[DFT-PBEsol] amorphous SiO₂ slab bearing 4.1 OH per square nanometer of surface, band of the symmetric Si-O stretch of OH bonded to Si (one mode per cell) at the reacting site before the step O-H* + (O)2Hf(NEtMe)2* → (O)3Hf(NEtMe)* + HNEtMe (earlier: Hf(NEtMe)4 binds at O-H and loses NEtMe as HNEtMe, then the grafted group loses NEtMe as HNEtMe to another O-H), 1.5 nm² per periodic cell (remark: such values missed their lab check in r2SCAN+rVV10; one small patch, and a learned potential made the glass): harmonic vibrational wavenumber ν̃ = 878 1/cm